DFT results

r²SCAN-D4//ωB97X-D3(BJ) gives the YCl3 + PH3 dissociation channel of the isolated YCl3(PH3) molecule (remark: not checked against measurements) an energy required to break the bond at T = 0 K of 0.84 eV. CCSD(T)//ωB97X-D3(BJ) predicts that the gas-phase dissociation GeH2(iPr) → GeH2 + iPr (remark: not checked against measurements) has an energy required to break the bond at T = 0 K of 1.91 eV.